Computed values

[PET-OMat-S (machine-learned potential)] monoclinic YScGaN3 (No. 8): lowest optical phonon at the zone centre (negative if imaginary) = 76.47 cm⁻¹